Calculated properties

Q: What does GGA-PBEsol give for delafossite copper(I) gallium oxide (at 5 gigapascals)?
A: The lowest optical phonon frequency at Γ (imaginary shown as negative) is 129.3 cm⁻¹, the orientationally averaged electronic relative permittivity ε_r,∞ is 6.100, the n_avg (long-wavelength limit, mean over directions) is 2.470 and the double refraction (n_e − n_o) is -0.325.

Q: What does GGA-PBEsol give for tetragonal CaMg2Cd3 [P4/mmm]?
A: The lowest optical phonon frequency at Γ (imaginary shown as negative) is 65.73 cm⁻¹.

Q: What does GGA-PBEsol give for orthorhombic Co2C (dicobalt carbide) [Pnnm]?
A: The lowest optical phonon frequency at Γ (imaginary shown as negative) is 144.5 cm⁻¹.

Q: What does r²SCAN give for tetragonal PtZnSi4N4 [P4_2/mcm]?
A: The lowest optical phonon frequency at Γ (imaginary shown as negative) is -30.67 cm⁻¹, the orientationally averaged electronic relative permittivity ε_r,∞ is 4.380 and the n_avg (long-wavelength limit, mean over directions) is 2.093.

Task: estimate the r²SCAN result for orthorhombic HfTa2C2 [Immm].
Answer: lowest optical phonon frequency at Γ (imaginary shown as negative) 117.9 cm⁻¹

Q: What does HSE03 give for orthorhombic TaB (tantalum monoboride) [Cmcm] (applied [100]–[010] shear of +1.5%)?
A: The lowest optical phonon frequency at Γ (imaginary shown as negative) is 166.2 cm⁻¹.

Task: estimate the r²SCAN result for monoclinic ScBiO4 [C2/c].
Answer: lowest optical phonon frequency at Γ (imaginary shown as negative) 80.94 cm⁻¹

Task: estimate the GGA-PBEsol result for rhombohedral ordered Sc0.5Ga0.5N [R-3m].
Answer: lowest optical phonon frequency at Γ (imaginary shown as negative) 109.3 cm⁻¹